Computed values

Q: What does r2SCAN+rVV10 give for tetrakis(tert-butoxo)hafnium adsorbed on a full inhibitor layer of butylphosphonic acid (bound by BuPO3H2 → PC4H10O3* + ½ H2; 5.4 per nm²) on bare copper(111) (cell footprint 1.48 nm²) (remark: not checked against measurements)?
A: The molecular adsorption energy (negative if bound) is -0.64 eV.

Q: What does r2SCAN+rVV10 give for HfCl4 adsorbed on a full inhibitor layer of 1,3-dimethylimidazol-2-ylidene (bound by IMe → C5H7N2* + ½ H2; 3.8 per nm²), less one molecule per cell, on bare ruthenium(0001) (cell footprint 1.57 nm²) (remark: not checked against measurements)?
A: The molecular adsorption energy (negative if bound) is -1.59 eV.

Q: What does r2SCAN+rVV10 give for Mo(CO)6 adsorbed on a full inhibitor layer of bis(dimethylamino)dimethylsilane (bound by SiMe2(NMe2)2 → SiC6H17N2* + ½ H2; 2.0 per nm²), less one molecule per cell, on bare molybdenum(110) (cell footprint 1.54 nm²) (remark: not checked against measurements)?
A: The molecular adsorption energy (negative if bound) is -0.63 eV.

Task: estimate the optB88-vdW//r2SCAN+rVV10 result for (cyclopentadienyl)tris(dimethylamido)hafnium adsorbed on a full inhibitor layer of pyridine (bound by pyridine → C5H4N* + ½ H2; 4.7 per nm²), less one molecule per cell, on bare W(110) (1.48 nm² cell) (remark: not checked against measurements).
Answer: molecular adsorption energy (negative if bound) -1.14 eV

Task: estimate the optB88-vdW//r2SCAN+rVV10 result for dimethylbis(methylcyclopentadienyl)hafnium adsorbed on a full inhibitor layer of acetic acid (bound by AcOH + NH2* → C2H3O2* + NH3; 4.3 per nm²), less one molecule per cell, on non-crystalline Si3N4 with 4.3 surface NH2 and 4.3 surface NH per square nanometer (cell footprint 1.16 nm²) (remark: not checked against measurements; crowded by its periodic images; one patch of a glass that a learned potential made; the slab has a lower form).
Answer: molecular adsorption energy (negative if bound) -1.24 eV

Task: estimate the rev-vdW-DF2//r2SCAN+rVV10 result for (cyclopentadienyl)tris(dimethylamido)hafnium adsorbed on a full inhibitor layer of (dimethylamino)trimethylsilane (bound by SiMe3(NMe2) + H* → SiC3H9* + C2H7N; 2.5 per nm²) on a-HfO2 with an OH site density of 6.7 sites/nm² (cell footprint 1.19 nm²) (remark: not checked against measurements; one patch of a glass that a learned potential made).
Answer: molecular adsorption energy (negative if bound) -0.72 eV

Task: estimate the RPBE//r2SCAN+rVV10 result for MoCl5 adsorbed on TiN(111), with a full layer of O in the places of the next N, and H on one O in three (0.93 nm² cell) (remark: not checked against measurements; includes a rearrangement of the surface).
Answer: molecular adsorption energy (negative if bound) -0.93 eV

Task: estimate the r2SCAN+rVV10 result for MoCl5 adsorbed on a full inhibitor layer of bis(dimethylamino)dimethylsilane (bound by SiMe2(NMe2)2 + H* → SiC4H12N* + C2H7N; 3.1 per nm²), less one molecule per cell, on a-Ta2O5 with an OH site density of 4.7 sites/nm² (cell footprint 1.27 nm²) (remark: not checked against measurements; one patch of a glass that a learned potential made; the adsorbed precursor is ionized, so this holds only at about one per cell; the slab has a lower form).
Answer: molecular adsorption energy (negative if bound) -1.01 eV

Q: What does rev-vdW-DF2//r2SCAN+rVV10 give for tetrakis(dimethylamido)hafnium adsorbed on a full inhibitor layer of butanal (bound by butanal + H* → C4H9O*; 3.0 per nm²), less one molecule per cell, on hydroxylated monoclinic ZrO2(-111) with 4.5 bridging OH nm⁻² (cell footprint 1.33 nm²) (remark: not checked against measurements)?
A: The molecular adsorption energy (negative if bound) is -1.51 eV.

Task: estimate the r2SCAN+rVV10 result for (3-aminopropyl)triethoxysilane adsorbed on amorphous SiO2 with 4.1 OH per nm² (1.45 nm² cell) (remark: not checked against measurements; one patch of a glass that a learned potential made; the slab has a lower form).
Answer: molecular adsorption energy (negative if bound) -1.75 eV

Q: What does HSE06-D3(BJ)//r2SCAN+rVV10 give for bis(2,4-dimethylpentadienyl)ruthenium adsorbed on a-TiO2 with an OH site density of 4.1 sites/nm² (cell footprint 1.46 nm²) (remark: not checked against measurements; one patch of a glass that a learned potential made)?
A: The molecular adsorption energy (negative if bound) is -1.53 eV.

Task: estimate the HSE06-D3(BJ)//r2SCAN+rVV10 result for butylphosphonic acid adsorbed on a-Al2O3 with an OH site density of 7.2 sites/nm² (cell footprint 1.11 nm²) (remark: not checked against measurements; one patch of a glass that a learned potential made; the slab has a lower form).
Answer: molecular adsorption energy (negative if bound) -2.58 eV

Q: What does optB88-vdW//r2SCAN+rVV10 give for SiHCl3 adsorbed on bare Si(100), with buckled dimers (p(2×2)) (1.18 nm² cell) (remark: not checked against measurements)?
A: The molecular adsorption energy (negative if bound) is -0.54 eV.

Task: estimate the HSE06-D3(BJ)//r2SCAN+rVV10 result for ethanol adsorbed on amorphous WO3 with 4.1 × 10¹⁴ OH/cm² (model of W native oxide) (cell footprint 1.46 nm²) (remark: not checked against measurements; one patch of a glass that a learned potential made).
Answer: molecular adsorption energy (negative if bound) -0.87 eV